Within r2SCAN meta-GGA, O vacancy with added H near the amorphous Al2O3/amorphous SiO2 interface (in the amorphous Al2O3, 2.1 Å away from interface 1) (remark: one site in one model; a metastable level in HSE06; the defect moves or rebonds away from this site; includes a wider rearrangement of the stack; the same calculation in HSE06 missed its lab check) is found to have a transition level above valence band of amorphous Al2O3 (0/-1) of 2.83 eV.